Simulation summary

## CaYPd6Au4 in Immm
DFT (PBEsol) results
remark: doubtful: the cell and its end members may not have kept one structure
energy of mixing from CaPd3Au2 and YPd3Au2 in the P6/mmm structure: -2.364 meV/atom